Simulation summary

Crystal & Symmetry & System & Method & Azimuthally averaged tensile surface stress [N/m] \\
\hline
PtHg4 & Im-3m & (100) surface, ending in half a plane of Hg over Pt & r2SCAN & -0.7 \\
(100) Heusler Co$_2$FeGa surface & - & terminated by half a plane of FeGa, with 2 Co beneath & r2SCAN & 2.7 \\